Computed values

Crystal; System; Theory; Remark; ¹⁷O Fermi contact term [MHz]; Smallest-magnitude principal value of the ¹⁷O hyperfine tensor [MHz]; Oxygen-17 principal hyperfine parameter A of intermediate magnitude [MHz]; ¹⁷O hyperfine tensor eigenvalue of greatest magnitude [MHz]
low-density a-InGaZnO₄ model with ρ = 5.24 g·cm⁻³; "O atom (neighbours Ga at 1.89 Å (which has 3 O), Zn at 1.97 Å (4 O), In at 2.04 Å (5 O); 3.16 Å from the defect) at an O vacancy (charge +1; the missing O was bonded to 2 Ga and 1 Zn; nearest metals Zn at 1.8 Å, Ga at 1.8 Å, Ga at 2.8 Å, Ga at 3.7 Å and In at 3.9 Å)"; LAK on r2SCAN geometries; "not checked against measurements; a learned potential made the glass; this form is never the stable one in HSE06"; -40.9; -29.8; -30.0; -62.8